DFT results

According to DFT-PBE, alpha-ZrSi ((001) biaxial strain, ε = -2.4%) has an average DOS within approximately ±0.2 eV of the Fermi level of 0.272 states/eV per atom.
In the lab, LiTaO3 (R3c) shows a bulk modulus of 124.6 GPa (single crystal, 298 K, constant E, Reuss value from measured single-crystal elastic constants). At the DFT (r2SCAN) level, ferroelectric LiTaO3 (No. 161) shows a bulk modulus B0 of 134 GPa.
At the DFT-PBEsol level, TaW2Mo2 (C2/m) shows a mean atomic volume of 15.9 Å3/atom.
According to DFT (r2SCAN), LuScF6 (No. 164) (remark: doubtful: it includes the strain energy of another functional's geometry) has a formation energy per atom of -4.23 eV atom⁻¹.
According to GW (G₀W₀@LDA), ordered CdSe0.5S0.5 (No. 115) ((001) biaxial strain, ε = +1.5%) has a calculated band gap of 1.34 eV.
At the DFT (r2SCAN) level, Nb3TiO8 (No. 65) (-4.5% axial strain in the [010] direction) shows an average DOS within approximately ±0.4 eV of the Fermi level of 0.489 states/eV per atom, an E_strained − E_unstrained of 35.84 meV/atom and a uniaxial stress σ (positive in tension) of -20.30 GPa.
According to DFT-PBEsol, TaIrO4 (No. 65) has an average DOS within approximately ±0.2 eV of the Fermi level of 0.252 states/eV per atom.
At the DFT (LDA) level, RuNiGa2 (No. 123) shows a calculated band gap of 0.00 eV.
At the PET-OMat-S+D3(BJ) (machine-learned potential) level, wurtzite AlP (No. 186) (+1% axial strain in the [1-100] direction) shows an E_strained − E_unstrained of 0.755 meV/atom and a uniaxial stress σ (positive in tension) of 1.203 GPa.
According to DFT (r2SCAN), α-Ti (No. 194) has a ρλ product along [001] of 10.59 10⁻¹⁶ Ω m².
According to rev-vdW-DF2, HgZnTe2 (R3m) (+1% biaxial strain in the (0001) plane) has a lowest Γ-point phonon frequency excluding acoustic modes (imaginary reported as negative) of 22.15 1/cm.
At the PBE+SOC level, Li2MgPb (No. 225) shows an average DOS within approximately ±0.2 eV of the Fermi level of 0.262 states/eV per atom and an average electron speed at the Fermi level of 8.006 10⁵ m/s.